Calculated properties

[r²SCAN+rVV10] TiThBr4Cl4 (I-4): calculated electronic band gap = 2.26 eV
[r²SCAN, from the optical spectrum] LuPdGa2 (Cmcm): intraband plasma energy ħω_p = 4.70 eV
[HSE] PON (I2_12_12_1): calculated Eg (direct) = 7.22 eV, density = 2.66 g/cc, energy above the convex hull of competing phases = -55 meV per atom
[r²SCAN+rVV10] Ag2BaNa2Se3 (P-4m2): net magnetization = 0.00 μ_B/atom